Crystal & Symmetry & Case & Functional & Remark & Result \\
\hline
Ca₂HfZrN₄ & P2/m & - & LDA & doubtful: the gap is so narrow that the bands may be inverted & hole effective mass mh* harmonically averaged over directions 0.382 m_e \\
MgCd₃Zn₃Se₇ & R3m & - & r2SCAN & - & ΔHf -0.87 eV/atom \\
ZnSc₂SnN₄ & I4̄ & on the lattice of ZnAl2SnN4 & PBEsol & - & low-frequency dielectric constant 10.9 \\
beta-PbO & Pbcm & +0.5% biaxial strain in the (100) plane & r2SCAN+rVV10 & without LO-TO splitting & maximum zone-center phonon frequency (no LO-TO splitting) 444 cm⁻¹ \\